ZnTe [F-43m] | r²SCAN+rVV10 | density 5.67 g/cm³ | formation energy with respect to competing phases -365 meV/atom | cohesive energy (E_coh) 2.61 eV atom⁻¹; vs experiment: density = 5.636 g/cm³ (cubic, single crystal, 298 K), cohesive energy = 2.31 eV per atom (Born-Haber cycle)
triclinic O3W [P-1, triclinic] | DFT-HSE06 | calculated direct gap E_g^dir 3.18 eV | calculated E_g (with SOC) 3.16 eV; vs experiment: band gap = 2.6 eV (δ (triclinic), before transition to ε phase near -40 C)
PtSnTh [F-43m, cubic] | DFT-HSE06 | magnetization M 0.00 μB per atom
Bi3Ca3Rh2 [Cmcm, orthorhombic] | r²SCAN+rVV10 | V/N 25.1 Å3/atom
GeHf3O8 [I-42m, tetragonal], neutral O monovacancy (V_O), under oxygen-rich conditions | DFT-HSE06 | formation enthalpy 4.22 eV
LuFe2Si2 [I4/mmm] | DFT-r2SCAN | density 7.59 g/cm³ | formation energy with respect to competing phases -37 meV/atom | cohesive energy (E_coh) 5.15 eV atom⁻¹ | DOS(E_F) 0.29 per eV per atom
BiNaSe2 [R-3m, rhombohedral] | DFT-r2SCAN | magnetization M 0.00 μB per atom
BiCaSc [I4/mmm, tetragonal] | revTPSS | density 5.69 g/cm³ | DOS(E_F) 0.69 per eV per atom
Cd3O4Sr [Cmmm, orthorhombic] | DFT-r2SCAN | V/N 13.9 Å3/atom
Ca2CrO4 [Pbca, orthorhombic] | r²SCAN+U | largest local moment 1.60 μB | μ_0M 0.00 T | energy advantage of parallel spin alignment over the best alternative arrangement -13 meV per magnetic atom
6H hexagonal perovskite Ba3Fe2O9W | DFT-r2SCAN | bulk modulus B 135 GPa
BaC2CaO6(001) slab [P2_1/m, monoclinic] | DFT-r2SCAN | surface formation energy 0.57 J m⁻²